First-principles data

Crystal, Space group, Theory, Remark, Result
rhombohedral RbTl2Np3O12, R-3m, HSE06, -, calculated minimum direct band gap 2.32 eV; calculated band gap including spin-orbit coupling 2.00 eV; calculated direct band gap with SOC 2.00 eV
rhombohedral CoHfF6, R-3m, HSE06, -, calculated minimum direct band gap 5.23 eV; calculated band gap including spin-orbit coupling 5.14 eV
monoclinic Cu2CdIn2Se5, Cm, HSE06, -, calculated minimum direct band gap 0.61 eV; calculated band gap including spin-orbit coupling 0.57 eV; calculated direct band gap with SOC 0.57 eV
GeAs2O7, P-1, HSE06, -, calculated minimum direct band gap 4.80 eV; calculated band gap including spin-orbit coupling 4.75 eV
orthorhombic C12H8Cl2CoN4, Fdd2, HSE06, -, calculated minimum direct band gap 3.50 eV
Ruddlesden–Popper SrTb2Fe2O7, -, HSE06, 4f levels left out, calculated minimum direct band gap 3.96 eV
rhombohedral Ca2SnBr6, R-3m, HSE06, -, calculated minimum direct band gap 3.26 eV; calculated band gap including spin-orbit coupling 2.97 eV; calculated direct band gap with SOC 3.17 eV
NaPbBiO3, P21/m, r2SCAN+rVV10, -, calculated minimum direct band gap 2.54 eV; calculated band gap including spin-orbit coupling 2.32 eV